{"compound": "Ba2Ag2Au", "space_group": "Amm2, No. 38", "method": "r2SCAN", "mean net atomic charge of Ba from Bader analysis [e]": 1.23, "mean net atomic charge of Ag from Bader analysis [e]": -0.71, "mean net atomic charge of Au from Bader analysis [e]": -1.03}
{"compound": "Y2RhAuAl4", "space_group": "Amm2, No. 38", "method": "r2SCAN", "N(E_F) with SOC [per eV per atom]": 0.38}